Computed values

compound & case & method & remark & harmonic wavenumber of the band's lowest mode [cm-1] & harmonic wavenumber of the band's highest mode [cm-1] \\
\hline
dimerized Si(100) slab (2×1 reconstruction, one terminal H per dimer atom) & band of the bend of CH bonded to two C and Hf (the 5th highest in wavenumber of 6 such; 2 modes per cell) at the reacting site after the step Si-H* + HfCp(NMe2)3 → Si-Hf(C5H5)(NMe2)2* + HNMe2, cell area 1.2 nm² & r2SCAN+rVV10 & the product may have lower forms & 903 & 909 \\